Simulation summary

With rev-vdW-DF2, we obtain for the reaction AlH3Cl* → AlH2Cl* + H* on Mo(110) (remark: the program warned about an electronic state; the barrier may be too low, as DFT didn't follow the whole path) a r(Al···H) of the scissile bond in the transition structure of 2.50 angstrom, a TS imaginary mode frequency with a frozen slab (absolute value) of 411 cm-1, a Bader charge on the adsorbate in the transition state (net) of -0.83 e and a zero-point energy correction to the forward activation energy of 0.00 eV.
Calculations on the reaction AlH(CH3)2* → Al(CH3)2* + H* on Al-terminated θ-CuAl2(001) precovered with 15.7 Al per nm² (1.46 nm² cell) with rev-vdW-DF2 (remark: the surface itself rearranges) yield a r(Al···H) of the scissile bond in the transition structure of 2.86 angstrom, a TS imaginary mode frequency with a frozen slab (absolute value) of 68 cm-1, a Bader charge on the adsorbate in the transition state (net) of -0.43 e and a zero-point energy correction to the forward activation energy of -0.05 eV.